We ran DFT-r2SCAN on Mn5MgSe6 [C2/m, #12] and found that its average QTAIM charge of Mg is 1.68 e, its average QTAIM charge of Mn is 1.20 e and its average QTAIM charge of Se is -1.28 e.

When C32H22O2 [P-1] is calculated with r2SCAN+rVV10, the C 2p orbital occupancy per atom is 2.7, the C 2p-band center vs. VBM (occupied states) is -5.50 eV, the H 1s orbital occupancy per atom is 0.7, the H 1s-band center vs. VBM (occupied states) is -6.58 eV, the O 2p orbital occupancy per atom is 4.5 and the O 2p-band center vs. VBM (occupied states) is -4.64 eV.

We ran DFT-r2SCAN on CdTiSiO5 [C2/c] and found that its energy separation between the two highest valence bands is 0.06 eV.

When PbS [P63mc] is calculated with r2SCAN+rVV10, the Pb 6s orbital occupancy per atom is 1.9, the Pb 6s-band center vs. VBM (occupied states) is -7.60 eV, the Pb 6p orbital occupancy per atom is 1.5, the S 3p orbital occupancy per atom is 4.7 and the S 3p-band center vs. VBM (occupied states) is -2.82 eV.

When LaInO3 [Imma] is calculated with DFT-r2SCAN, the electron effective mass is 0.46 mₑ.

When AlLa [Pbcm, #57] is calculated with DFT-r2SCAN, the plasma energy ħω_p is 1.66 eV, the Fermi-surface rms average of vF is 3.14 ×10⁵ m/s, the interconnect figure of merit ρλ is 60.4 ×10⁻¹⁶ Ω m², the minimum plasma frequency is 1.45 eV, the largest principal value of ωp is 2.00 eV and the best-axis ρλ is 46.4 ×10⁻¹⁶ Ω m².

We ran DFT-r2SCAN on IrRuTaMg [F-43m, #216] and found that its G is 133 GPa, its elastic modulus is 336 GPa, its transverse contraction ratio is 0.26, its mass density is 13.7 g/cm3, its bulk modulus is 233 GPa and its universal anisotropy index (5G_V/GR + KV/KR − 6) is 0.00.

When GdBr3·6H2O [P2/c] is calculated with r2SCAN+rVV10, the cell volume per atom is 12 Å³/atom.